{"compound": "film of rhombohedral KErS₂ (0001) on wurtz-stannite AgCd₂GaS₄ (010)", "method": "r2SCAN+rVV10", "work of separation [J/m²]": 0.328, "shortest distance across [Å]": 3.30, "interface dipole [eV]": -2.49}
{"compound": "film of tetragonal PbTiO₃ (100) on antifluorite Na₂O (110)", "method": "r2SCAN+rVV10", "work of separation [J/m²]": 2.26, "shortest distance across [Å]": 1.87, "interface dipole [eV]": 2.33}
{"compound": "film of orthorhombic LaFeO₃ (100) on cubic CeO₂ (110)", "method": "r2SCAN+rVV10", "work of separation [J/m²]": 1.51, "shortest distance across [Å]": 2.33, "interface dipole [eV]": 0.990}
{"compound": "β-YSF (0001) deposited on hexagonal LaSeF (0001), fit 3", "method": "r2SCAN+rVV10 with HSE06 band edges", "valence offset (film less substrate) [eV]": 0.0787, "conduction offset (film less substrate) [eV]": 1.16}
{"compound": "Pnma CoB(110) on I41/amd Mo2N(001)", "method": "r2SCAN+rVV10", "work of separation [J/m²]": 4.09, "shortest distance across [Å]": 1.55, "contact potential [eV]": 1.52}
{"compound": "rhombohedral TlSbTe₂ (0001) deposited on cubic BaF₂ (111)", "method": "r2SCAN+rVV10 with HSE06 band edges", "valence offset (film less substrate) [eV]": 5.39, "conduction offset (film less substrate) [eV]": -3.34}
{"compound": "tetragonal Fe₅Ni₄", "space_group": "I4/mmm", "method": "r2SCAN meta-GGA", "bulk modulus [GPa]": 189}
{"compound": "hexagonal In₂Se₃ (10-10) deposited on orthorhombic antiperovskite Sr₃SiO (100)", "method": "r2SCAN+rVV10 with HSE06 band edges", "valence offset (film less substrate) [eV]": -1.82, "conduction offset (film less substrate) [eV]": -0.639}